With PBE, we obtain for Li2VNbO6 (space group R-3) (using the Li2TaNbO6 cell parameters) a mean nearest-neighbour distance of 1.966 Å and a mean bond length between the V site and its 6 nearest neighbours of 1.911 Å.

With PBEsol, we obtain for RhCoPt2 (space group C2/m) (uniaxially strained by -1% along [001]) a first-shell Pt bond distance (max.) of 2.712 Å and a mean transverse strain ε_trans of 0.295 %.

With HSE06, we obtain for La4N2Se3 (space group Pnnm) (using the La4N2S3 cell parameters) a calculated bandgap of 1.79 eV.

Calculations on AlBAs2 (space group Amm2) with rev-vdW-DF2 yield a calculated bandgap of 0.00 eV.

Calculations on LiInCl4 (space group R-3m) (at 6 gigapascals) with HSE06@PBE yield a calculated lowest direct bandgap of 4.062 eV.

Calculations on Mg7V (space group Fm-3m) with WC (remark: not the ground state) yield a magnetic moment of 0.34 Bohr magnetons per atom.

With PET-OMAD-S (machine-learned potential), we obtain for Ag2LaPS4 (space group C2/m) a V/N of 19.2 Å3/atom.

With MS2, we obtain for TaCo3 (space group Pm-3m) (using the TaRu3 cell parameters) a calculated bandgap of 0.00 eV.

Calculations on Co2NiSi6 (space group Immm) (at 20 gigapascals) with PET-OMAD-S (machine-learned potential) yield a V/N of 11.5 Å3/atom.

With PET-MAD-S 1.6 (machine-learned potential), we obtain for La4AgHgCu2Sb8 (space group I-42m) (uniaxially strained by -1% along [001]) a V/N of 26.0 Å3/atom.

Calculations on Fe2SeTe (space group P-6m2) (uniaxially strained by -1.5% along [1-100]) with SevenNet-l3i5 (machine-learned potential) yield a V/N of 16.8 Å3/atom.

Calculations on Ga2TeSe (space group P-3m1) (P-3m1-type order, 10% pairs of dissimilar atoms) with PBE+D3(BJ) yield a configurational energy relative to the ordered P-6m2 structure containing 30% unlike pairs of -0.139 meV/atom.

With LDA, we obtain for CsPbFBr2 (space group P4/mmm) (uniaxially strained by -2.25% along [110]) a V/N of 32.2 Å3/atom.

Calculations on cubic WO3 (uniaxially strained by +1% along [001]) with PBEsol yield a ρ of 6.911 g/cm³, a mean nearest-neighbour distance of 1.908 Å, a d_min(W–first shell) of 1.903 Å, a first-shell W bond distance (max.) of 1.923 Å and a mean transverse strain ε_trans of -0.065 %. Experiment gives unstrained WO3 (P21/c) a density of 7.16 g/cm³.

With PET-OMat-S (machine-learned potential), we obtain for La3Pb (space group Pm-3m) a V/N of 32.8 Å3/atom.

With PET-OMat-S (machine-learned potential), we obtain for Zr2MoN3 (space group P-3m1) (uniaxially strained by -2.4% along [0001]) a strain energy E_s of 5.950 meV/atom and a longitudinal stress in uniaxial tension (+) or compression (−) of -7.439 GPa.